Crystal; System; Theory; Remark; XPS chemical shift of Ni 2p3/2 from the substrate component [eV]
clean NiSi(010) (Pnma setting, b the shortest axis); "surface Ni atom (bonded to 4 Si, and to Br of the adsorbate; 0.2 Å above the adsorbate-free surface's top heavy atom) beside intact adsorbed SiBr4, coverage 0.89 × 10¹⁴ cm⁻²"; RPBE ΔSCF on r2SCAN+rVV10 geometries; "its lab check passed, but had no case like this; the thin slab distorts; the surface is metastable, as it has a lower form; at best metastable, as a reacted form is lower"; -0.81